Computed values

When cubic SrSnO<sub>3</sub> is calculated with DFT-PBE, the D<sub>calc</sub> is 6.124 g cm⁻³, the average nearest-neighbour interatomic distance is 2.220 Å, the length of lattice vector a is 4.101 Å and the average distance from the Sn site to its 6 nearest neighbors is 2.050 Å. Experimentally, SrSnO3 (orthorhombic, Pnma) has a density of 6.56 g/cm³ (powder, X-ray density).